According to WC, Ta₃Nb₄N₇ (I4/mmm, tetragonal) (I4/mmm atomic arrangement with 19% mixed pairs) (remark: doubtful: it includes the strain energy of another functional's geometry) has an energy relative to the I4/mmm order with 57% unlike pairs of 13.87 meV/atom.